crystal; space group; functional; electron effective mass m* [mₑ]
BiBO3; P2/c, monoclinic; r²SCAN; 1.10
RbNaReBr6; P-31c, trigonal; r²SCAN+rVV10; 9.70
C10H15N3OS; P-1, triclinic; r²SCAN+rVV10; 5.80
Sr2SiSe4; Pnma, orthorhombic; r²SCAN+rVV10; 0.95
SrCaSn; P4/nmm, tetragonal; r²SCAN; 0.38
Li3CuNi2O6; C2/m, monoclinic; r²SCAN+U; 2.70
Ag3Cu2PuO6; C2/m, monoclinic; r²SCAN; 33.00
GeS; P3m1; r²SCAN+rVV10; 0.42
CuClF4; P2/c, monoclinic; r²SCAN+rVV10; 32.00
Tl2CaO2; R-3m, rhombohedral; r²SCAN+rVV10; 0.79
I-Cu2WSe4; -; r²SCAN+rVV10; 1.70
Na2Ba6Si4O15; P21/c, monoclinic; r²SCAN; 0.62
Gd2TeSe2; Immm, orthorhombic; r²SCAN+rVV10; 0.58
K3Tm3US8; R-3m; r²SCAN+rVV10; 10.00
Ba4Pu3O10; I4/mmm, tetragonal; r²SCAN; 4.00
CdSnAsP; Cc, monoclinic; r²SCAN+rVV10; 0.05